[HSE06-D3(BJ)//r2SCAN+rVV10] amorphous MoO3 with 4.1 OH/nm² (model of the native oxide on Mo), reaction butanal → butanal* (bound by its C and its O), 1.46 nm² of surface per supercell (remark: r2SCAN+rVV10 missed its lab check on barriers; a lower path may exist; one patch of a glass that a learned potential made): transition-state energy relative to the adsorbed state = 1.06 eV, TS energy relative to separated reactants = 0.13 eV
[PBE0-D3(BJ)//ωB97X-D3(BJ)] gas-phase dissociative electron attachment e⁻ + HfMeF2 → HfMeF⁻ + F (remark: not checked against measurements): thermochemical onset at 0 K = 6.20 eV
[HSE06 ΔSCF on r2SCAN+rVV10 geometries] α-cristobalite SiO2(101) with 4.9 single silanols per nm², Sn atom (bonded to 4 Cl, and to O of the surface) of intact adsorbed SnCl4, coverage 0.61 per nm² (remark: its lab check passed, but had no case like this; its calibration, in a metal, may not carry over): Sn 3d5/2 core-level binding energy (CLBE, from the surface's pre-adsorption vacuum level, aligned to one measured peak) = 494.03 eV
[B3LYP-D4/C-PCM] transition state in the aqueous cleavage of the Sn-O bond of Sn(OH)3-OIn(OH)2(H2O) (a cluster model of an oxide of In, Ga, Zn or Sn, such as IGZO or ITO) by OH⁻, 3 further explicit waters, etchant at 1 mol/L, hydrolysis; at this point: Sn-O breaks: Sn–O distance to the leaving group = 3.187 Å, magnitude of the unstable-mode frequency = 88 cm⁻¹
[PBEsol ΔSCF on r2SCAN geometries] As1 Ga1, O-on-As substitution complexed with an O-on-As substitution, charge +2, atom: O with 3 Ga at 1.98 to 2.03 Å, part of the defect (remark: such values missed their lab check; one k-point can split like atoms by about 0.3 eV; less sure, as charge may have moved towards the hole): O 1s binding energy minus that of oxygen substituting for arsenic in charge state +1 = 0.20 eV
[PBEsol (partly with r2SCAN force constants) + T-matrix and Boltzmann transport] c-BN, Fe in an interstitial position, net charge +2 per defect, number density 1 x 10^20/cm^3, scattering by free charge carriers excluded (remark: the same calculation in r2SCAN missed its lab check on dopants that give free carriers; the defect's scattering is probably a little low; from a small supercell, whose images affect the defect strongly; rough, as an atom is too loosely held to be harmonic): average phonon-defect scattering rate at 3 THz = 37 ns⁻¹, average phonon-defect scattering rate at 4 THz = 60 ns⁻¹, average phonon-defect scattering rate at 6 THz = 150 ns⁻¹, average phonon-defect scattering rate at 8 THz = 240 ns⁻¹, average phonon-defect scattering rate at 12 THz = 240 ns⁻¹, average phonon-defect scattering rate at 16 THz = 190 ns⁻¹
[transition-state theory on rev-vdW-DF2//r2SCAN+rVV10] Ru(0001) with 4.0 Br per nm² on its terrace, etch step *RuBr + *Br → RuBr2(g) (the Ru is an adatom, and takes Br from the terrace), 1.01 nm² cell (remark: not checked against measurements; a higher saddle may lie on the way; the products lie above the transition state): log10 of the rate constant for crossing the barrier (in s⁻¹) at 25 °C = 4.9, log10 of the rate constant for crossing the barrier (in s⁻¹) at 250 °C = 8.1, log10 of the rate constant for crossing the barrier (in s⁻¹) at 600 °C = 9.8
[HSE06 on r2SCAN geometries] amorphous In-Ga-Zn oxide (In:Ga:Zn = 1:2:1), Zn atom (bonded to 4 O; to 5 O without the defect; 3.51 Å from the defect) at an O vacancy (charge 0; the missing O was bonded to 1 In, 2 Ga and 1 Zn; nearest metals Ga at 1.6 Å, In at 1.6 Å, Zn at 1.9 Å, Ga at 3.2 Å and Ga at 3.2 Å) (remark: such values missed their lab check; a learned potential made the glass; includes a lasting rearrangement of the glass; the sign means little, as η is near 1): ⁶⁷Zn C_Q = 26.0 MHz
[ωB97M-V//ωB97X-D3(BJ)] gaseous InH2(NH3), name: amminedihydridoindium: ΔE_relax (cation, neutral geometry → cation geometry) = -1.01 eV, change in anion energy upon optimization from the neutral structure to loosely bound fragments = -0.66 eV
[rev-vdW-DF2] SiF3CH3 on (110)-oriented tetragonal MoSi2 with a mixed Mo/Si terminating layer (remark: this method missed its lab check): E_ads (negative if bound) = -0.40 eV, formation energy w.r.t. CH4(g) + SiH4(g) + HF(g) + H2(g) = -4.26 eV
[RPBE-D3//r2SCAN+rVV10] PH3 on β-Si3N4(0001) with surface coverages of 6.0 OH/nm² and 6.0 NH/nm², molecular adsorbate, areal density 0.67 nm⁻² (remark: not checked against measurements; the surface is metastable, as it has a lower form): adsorption energy E_ads (negative = exothermic) = -0.28 eV
[rev-vdW-DF2 on r2SCAN+rVV10 geometries] amorphous Ga2O3 network, one He atom, site of lowest insertion energy in one supercell, nearest atom of the unperturbed glass 2.44 Å from its center, tightest contact He–Ga 2.46 Å (remark: not checked against measurements; a learned potential made the glass): dissolution energy (referenced to the free gas, negative if favorable) = 0.25 eV